Computed values

monoclinic CdSbP (C2) by r²SCAN+SOC (remark: doubtful: it includes the strain energy of another functional's geometry) → heat of formation -0.07 eV/atom